First-principles data

Q: What does r2SCAN give for a (111̄)-oriented Sn₂Be₂As₃P surface (space group C2, no. 5) (terminated by P over BeSn, from the bulk band edges)?
A: The ionization potential is 5.23 eV.

Q: What does HSE06 give for a (102)-oriented Zn₂HgMgS₄ surface (space group I4̄2m, no. 121) (terminated by Zn2HgMgS4 over Zn2HgMgS4, from the bulk band edges)?
A: The ionization potential is 6.69 eV.

Q: What does HSE06 give for a (210)-oriented CdLiCsP₂O₇ surface (space group Pmc2₁, no. 26) (terminated by a half-occupied layer of O over a half-occupied layer of Cs₂Li₄O₄, a half-occupied layer of O and O, from the bulk band edges)?
A: The ionization potential is 7.73 eV.

Task: estimate the r2SCAN+rVV10 result for a (010)-oriented HfSiTe₄ surface (space group Cmc2₁, no. 36) (terminated by Te over Te and Te, from the bulk band edges).
Answer: ionization potential 4.62 eV

Q: What does HSE06 give for a (201̄)-oriented Al₂Ag₂Te₃Se surface (space group C2, no. 5) (terminated by Ag over Se, from the bulk band edges)?
A: The ionization potential is 5.71 eV.

Q: What does HSE06 give for the (010) surface of BaSrSiS4 (space group P21/m) (ending in half a plane of S over BaSrSiS2, from the bulk band edges)?
A: The ionization potential is 6.58 eV.

Task: estimate the HSE06 result for the (001) surface of CuAlCOCl4 (space group P-1) (ending in 2 Cl over CuAlCO, from the bulk band edges).
Answer: ionization potential 7.82 eV

Task: estimate the r2SCAN+U result for a (112̄0)-oriented RuCoSrO₆ surface (space group P312, no. 149) (terminated by a half-occupied layer of O over a half-occupied layer of O and O, from the bulk band edges).
Answer: ionization potential 5.80 eV

Q: What does r2SCAN+rVV10 give for the (100) surface of Ag2HgSnSe2S2 (space group C2) (ending in Ag over Se, from the bulk band edges)?
A: The ionization potential is 5.27 eV.

Q: What does r2SCAN+rVV10 give for the (101) surface of In2TeS4 (space group I4/m) (ending in S over In, S and Te, from the bulk band edges)?
A: The ionization potential is 6.10 eV.

Q: What does HSE06 give for a (010)-oriented In₈Ba₈O₁₉ surface (space group Cm, no. 8) (terminated by Ba over In₂O₄, from the bulk band edges)?
A: The ionization potential is 3.79 eV.

Q: What does HSE06 give for the (100) surface of Ba2BiScO6 (space group Fm-3m) (ending in BiScO4 over Ba2O2, from the bulk band edges)?
A: The ionization potential is 6.47 eV.